DFT results

A surface Al atom (bonded to 4 O, and to O of the adsorbate; 1.6 Å below the adsorbate-free surface's top heavy atom) beside intact adsorbed MeOH on Al2O3(0001) (α phase, hydroxylated, terminal OH: 5.1 nm⁻², bridging OH: 5.1 nm⁻²) (coverage 0.73 per nm²) was studied in HSE06 ΔSCF on r2SCAN+rVV10 geometries (remark: its calibration, in a metal, may not carry over; a bond of the surface opens), where its E_B(Al 2p3/2) (adsorbate-free surface E_vac = 0, calibrated to one experimental line) equals 80.53 eV. Within HSE06 ΔSCF on r2SCAN+rVV10 geometries, a surface Al atom (bonded to 3 N, and to O of the adsorbate; level with the adsorbate-free surface's top heavy atom; Al-N 1.87 to 1.90 Å, Al-adsorbate O 1.88 Å; one of 3 alike) beside intact adsorbed W(CO)6 on pristine AlN (10-10) facet (coverage 1.08 per nm²) (remark: its lab check passed, but had no case like this; its calibration, in a metal, may not carry over; at best metastable, as a reacted form is lower; a bond of the surface opens) is found to have an E_B(Al 2p3/2) (adsorbate-free surface E_vac = 0, calibrated to one experimental line) of 78.77 eV. Within HSE06 ΔSCF on r2SCAN+rVV10 geometries, an Al atom (in CH2AlCl; bonded to C and Cl, and to C of the surface) of reacted AlMe2Cl (split into CH2AlCl (on C), CH3 (on C) and H (on C)) on clean diamond C(100)(2×1), symmetric-dimer reconstruction (coverage 0.99 per nm²) (remark: its lab check passed, but had no case like this; its calibration, in a metal, may not carry over; other products may be lower) is found to have an E_B(Al 2p3/2) (adsorbate-free surface E_vac = 0, calibrated to one experimental line) of 79.84 eV. Within r2SCAN ΔSCF on r2SCAN+rVV10 geometries, an Al atom (in AlCl2; bonded to 2 Cl, and to 2 N of the surface) of the adsorbed product of the step N-H* + AlCl3 → N-AlCl2* + HCl on TiN(111), with a full layer of NH in the places of the next N (coverage 1.08 per nm²) (remark: its lab check passed, but had no case like this; an idealized termination; its calibration, in a metal, may not carry over; the product may have lower forms) is found to have an Al 2p3/2 binding energy (referenced to the Fermi level, calibrated to one measured line) of 74.33 eV. An Al atom (bonded to O and 2 C, and to N of the surface) of intact adsorbed AlMe2(OiPr) on Si(100)-(2×1), with one NH2 and one H on each dimer, and every NH2 on the same side of the row (coverage 0.85 per nm²) was studied in r2SCAN ΔSCF on r2SCAN+rVV10 geometries (remark: its lab check passed, but had no case like this; its calibration, in a metal, may not carry over), where its E_B(Al 2p3/2) (adsorbate-free surface E_vac = 0, calibrated to one experimental line) equals 76.78 eV. An Al atom (bonded to 3 C, and to O of the surface) of intact adsorbed AlEt3 on OH-terminated m-ZrO2(-111) (4.5 bridging OH nm⁻²) (coverage 0.75 per nm²) was studied in r2SCAN ΔSCF on r2SCAN+rVV10 geometries (remark: its lab check passed, but had no case like this; its calibration, in a metal, may not carry over; a bond of the surface opens), where its E_B(Al 2p3/2) (adsorbate-free surface E_vac = 0, calibrated to one experimental line) equals 76.66 eV.